Calculated properties

r2SCAN+U+rVV10 predicts that FeTa2F12 [P-1] has a mean Bader charge (Fe) of 1.66 e, a mean Bader charge (Ta) of 3.28 e and a mean Bader charge (F) of -0.69 e.

r²SCAN predicts that Ni3RhSc4 [Pmmm] has a mean Bader charge (Sc) of 1.51 e, a mean Bader charge (Ni) of -1.43 e and a mean Bader charge (Rh) of -1.74 e.

r²SCAN gives CrFeHf [Imma] a mean Bader charge (Hf) of 1.24 e, a mean Bader charge (Cr) of -0.30 e and a mean Bader charge (Fe) of -0.94 e.

r²SCAN gives Au3Ba6In [P21/m] a mean Bader charge (Ba) of 1.09 e, a mean Bader charge (Au) of -1.59 e and a mean Bader charge (In) of -1.76 e.

r²SCAN gives Al9Rh8Ti13 [R3m] a mean Bader charge (Ti) of 1.23 e, a mean Bader charge (Rh) of -3.35 e and a mean Bader charge (Al) of 1.21 e.

r2SCAN+rVV10 predicts that Br8NaSn2Y [P2/m] has a mean Bader charge (Na) of 0.88 e, a mean Bader charge (Y) of 2.09 e, a mean Bader charge (Sn) of 1.23 e and a mean Bader charge (Br) of -0.68 e.

r²SCAN gives Ce4Ge4Li [Pnma] a mean Bader charge (Li) of 0.86 e, a mean Bader charge (Ce) of 1.35 e and a mean Bader charge (Ge) of -1.57 e.

r²SCAN predicts that AgCaP [Pnma] has a mean Bader charge (Ca) of 1.41 e, a mean Bader charge (Ag) of -0.07 e and a mean Bader charge (P) of -1.34 e.